Calculated properties

* α-cristobalite SiO2(101) with 4.9 single silanols per nm², band of the antisymmetric deformation of CH3 bonded to C (mixed with the scissor of CH2 bonded to C and N; 13 modes per cell) at the reacting site after the step O-H* + Hf(NEt2)4 → O-Hf(NEt2)3* + HNEt2, 1.6 nm² cell: GGA-PBEsol (remark: not checked against measurements; the product may have lower forms) infrared intensity (per cell, field normal to the surface) 18 km/mol
* Ru(0001), with a quarter layer of O in hcp hollows (2×2), band of the antisymmetric W-F stretch of F bonded to W (one mode per cell) at the reacting site after the step WF6 → WF5* + F*, 1.0 nm² cell: rev-vdW-DF2 (remark: not checked against measurements; the product may have lower forms) infrared intensity (per cell, field normal to the surface) 3.0 km/mol
* otherwise H-terminated Si(110), band of the Si-H stretch of SiH bonded to two Cl and Ge (one mode per cell) at the reacting site after the step SiHCl3(g) → SiHCl2* + Cl* (at two bonded surface atoms (bare Ge and bare Ge)), in-plane cell area of 1.3 nm²: GGA-PBEsol (remark: not checked against measurements; the product may have lower forms) infrared intensity (per cell, field normal to the surface) 0.0 km/mol
* amorphous InGaZnO4 with 6.9 OH/nm², band of the Ga-O stretch of OH bonded to Ga (mixed with the bend of OH bonded to two Zn; the lower in wavenumber of 2 such; 2 modes per cell) at the reacting site before the step O-H* + AlMe3 → O-AlMe2* + CH4, in-plane cell area of 1.2 nm²: GGA-PBEsol (remark: not checked against measurements; one small patch, and a learned potential made the glass) infrared intensity (per cell, field normal to the surface) 31 km/mol
* β-Si3N4(0001) with 6.0 NH2 and 6.0 NH per nm², band of the symmetric Si-O stretch of O bonded to C and Si (mixed with the motion of the slab's own bonds; the lower in wavenumber of 2 such; one mode per cell) at the reacting site after the step N-H* + Si(nPr)(OMe)3 → N-Si(nPr)(OMe)2* + MeOH, 1.5 nm² cell: GGA-PBEsol (remark: not checked against measurements; the product may have lower forms; less sure, as it couples to atoms that were held; rough, from few k-points) infrared intensity (per cell, summed over both in-plane directions) 51 km/mol